According to DFT-PBE, monoclinic Cu3TaAs2I2 (space group #9) has an electron effective mass of 1.29 electron masses. At the DFT-PBEsol level, zinc blende Si0.5Ge0.5 (space group #216) shows a shear modulus (Hill average) of 56.30 GPa, a Young's modulus (Hill average) of 137.3 GPa and an energy relative to the Imm2 structure of 4.70 meV/atom. At the PBE+U level, tetragonal BaCrO2 (space group #123) (-3% biaxial strain in (001), no Poisson relaxation) shows a largest spin moment on one atom of 3.342 μB. At the PBE+D3(BJ) level, Cd2SbPTe6 (space group Cm) shows a formation energy of -0.01 eV per atom. At the AM05 level, hexagonal MnMoN2 (space group #194) (remark: doubtful) shows a spin polarisation near the Fermi level of -7.03 %. According to revPBE+D3, tetragonal MgSn5O6 (space group #99) has a calculated smallest direct gap of 1.557 eV. According to DFT-PBEsol, orthorhombic H2HgSnO4 (space group #26) (+1% (001) biaxial strain) has a volume of 11.0 Å³ per atom. According to DFT-PBE, tetragonal ordered Cs0.5K0.5F (space group #123) (remark: doubtful) has a hole mass (harmonic mean over directions) of 1.742 m_e. According to DFT-r2SCAN, monoclinic SnVOF5 (space group #12) has a magnetic moment of 0.12 μB per atom. At the DFT-PBEsol level, Zr3TiN4 (space group Imma) shows a volume of 11.3 Å³ per atom. According to DFT-r2SCAN, hexagonal nickel monoaluminide (NiAl) (space group #187) (keeping the AgAl lattice) has a magnetic moment of 0.00 μB per atom. At the DFT-PBE level, hexagonal chromium nitride (CrN) (space group #187) ([1-100]–[11-20] shear strain: +2.25%) shows a density of states within about 0.2 eV of the Fermi level of 0.712 states/eV per atom, a mean Fermi velocity of 3.284 10⁵ m/s, an energy relative to the unstrained cell of 3.239 meV/atom and a shear stress of 5.680 GPa. According to revPBE, orthorhombic NbZr2CN2 (space group #71) has a density of states within about 0.2 eV of the Fermi level of 0.348 states/eV per atom. At the DFT-PBEsol level, In3AsSb2 (space group I-4m2) (+2.25% biaxial strain in the (001) plane) shows a lattice constant a of 4.621 Å, a lattice constant c of 18.57 Å, a density of 5.551 g/cm³, a mean distance to the nearest neighbour of 2.763 Å, a shortest distance from As to its first shell of neighbours of 2.705 Å and a longest distance from As to its first shell of neighbours of 2.705 Å. According to DFT-r2SCAN, Cs2SiF6 (space group Fm-3m) (at 10 GPa) has a lowest optical phonon at the zone centre (negative if imaginary) of 106.9 cm⁻¹. At the DFT-r2SCAN level, monoclinic InGaAlN3 (space group #8) shows an electron effective mass of 0.18 electron masses. At the DFT-PBEsol level, tetragonal PbTi2SiO6 (space group #123) shows a density of 6.120 g/cm³, a mean distance to the nearest neighbour of 2.092 Å, a lattice constant a of 5.476 Å, a lattice constant c of 3.865 Å and a mean distance from the Si site to its 12 nearest neighbours of 2.720 Å. At the DFT (LDA) level, BiVC2 (space group P63mc) (+1.2% biaxial strain in the (0001) plane) shows an energy relative to the unstrained cell of 4.597 meV/atom and a mean in-plane stress, positive in tension of 3.630 GPa. According to DFT-r2SCAN, trigonal Al3NP2 (space group #156) has a calculated band gap of 0.59 eV. At the rSCAN level, a 2D form of Si3C5 (remark: doubtful) shows an ionization energy of 5.04 eV. According to PBE+U, orthorhombic Mn7NiCr4O16 (space group #21) has a largest spin moment on one atom of 4.580 μB. At the DFT-PBE level, monoclinic ordered PtNiGe0.5Si1.5 (space group #6) (uniaxial strain ∥ [100]: +1.5%) shows a volume of 14.3 Å³ per atom. At the DFT-PBE level, MnB2ZrO6 (space group R-3) shows an electron effective mass of 1.50 electron masses. According to PET-OMat-S (machine-learned potential), monoclinic Zr2WPtSi4 (space group #6) has a shear modulus (Hill average) of 58.75 GPa and a Young's modulus (Hill average) of 156.1 GPa.